Computed values

Calculations on an O atom (bonded to 2 Ga and 1 Zn; 3.70 Å from the defect) at interstitial H (charge +1; as a hydroxyl; nearest metals Ga at 2.4 Å, Ga at 2.5 Å, Zn at 2.7 Å, Ga at 3.0 Å and Ga at 3.1 Å) in amorphous InGaZnO4 with r²SCAN (remark: not checked against measurements; a learned potential made the glass; without the cell's charged background, about 0.2 eV higher per unit of positive charge; with the core hole its sign may differ) yield an initial-state chemical shift of the O 1s binding energy from its mean in the defect-free film of 0.30 eV and an O 1s binding energy shift without final-state effects, relative to the same atom in the absence of the defect of 0.23 eV.